Computed values

With r²SCAN, we obtain for Nb2Ni [Fmmm, No. 69] (lattice fixed to that of Nb2Pd) a density of states within about 0.2 eV of the Fermi level of 0.917 states/eV per atom and a mean Fermi velocity of 4.174 10⁵ m/s. With GGA-PBEsol, we obtain for ScMnC2 [P4/nmm, No. 129] a density of states within about 0.2 eV of the Fermi level of 0.582 states/eV per atom, a spin polarisation near the Fermi level of 6.43 %, a shear modulus (Hill average) of 90.05 GPa, a Young's modulus (Hill average) of 235.5 GPa, an elastic constant C11 of 297.6 GPa and an elastic constant C12 of 173.8 GPa. Calculations on ScTa4Fe5 [P4/mmm, No. 123] with MS-B86bl yield a density of states within about 0.2 eV of the Fermi level of 0.542 states/eV per atom, a spin polarisation near the Fermi level of 57.50 % and a largest spin moment on one atom of 1.404 μB. With r²SCAN, we obtain for PtNi4Al5 [P4/m, No. 83] ((001)-plane biaxial strain: -3%, cell clamped out of plane) a density of states within about 0.2 eV of the Fermi level of 0.372 states/eV per atom and a mean in-plane stress, positive in tension of -13.53 GPa. With GGA-PBEsol, we obtain for V2Ga3 [P-1, No. 2] (remark: doubtful: it relaxed to a cell whose proportions differ from the given one's by over 8%) a density of states within about 0.2 eV of the Fermi level of 0.435 states/eV per atom. Calculations on TiIrCuIn [F-43m, No. 216] (+1.6% biaxial strain parallel to (111)) with vdW-DF3-opt1 yield a density of states within about 0.2 eV of the Fermi level of 0.851 states/eV per atom and a mean Fermi velocity of 2.870 10⁵ m/s. With LDA, we obtain for NpPd2Si2 [I4/mmm] (+3.6% biaxial strain in the (110) plane) (remark: not the ground state) a density of states within about 0.2 eV of the Fermi level of 2.029 states/eV per atom, a spin polarisation near the Fermi level of 73.67 % and a largest spin moment on one atom of 3.404 μB. With GGA-PBEsol, we obtain for LaScPtFeZn4 [Amm2, No. 38] a density of states within about 0.2 eV of the Fermi level of 0.678 states/eV per atom, a spin polarisation near the Fermi level of -31.96 % and a largest spin moment on one atom of 1.856 μB.